With r²SCAN, we obtain for Ag2Au2Zn in Cmc21 a worst-axis ρ_0λ of 14.7 ×10⁻¹⁶ Ω m². Calculations on LaMgNiGa2 in Imm2, no. 44 with r²SCAN yield a worst-axis ρ_0λ of 15.9 ×10⁻¹⁶ Ω m². With r²SCAN, we obtain for Sr2Ir4SbAs3 in P-4m2 a worst-axis ρ_0λ of 52.6 ×10⁻¹⁶ Ω m². With r²SCAN, we obtain for IrPdIn2 in P4/mmm, no. 123 a worst-axis ρ_0λ of 18.8 ×10⁻¹⁶ Ω m². With r²SCAN, we obtain for Au4Zn3 in R-3m a worst-axis ρ_0λ of 10.8 ×10⁻¹⁶ Ω m². With r²SCAN, we obtain for MoCrSi4 in P4/mmm, no. 123 a worst-axis ρ_0λ of 98.9 ×10⁻¹⁶ Ω m². Calculations on ordered Hf0.5Zr1.5Cu in P4mm, no. 99 with r²SCAN yield a worst-axis ρ_0λ of 32.0 ×10⁻¹⁶ Ω m². Calculations on BaMg6Al3 in P2_1/c, no. 14 with r²SCAN yield a worst-axis ρ_0λ of 26.4 ×10⁻¹⁶ Ω m².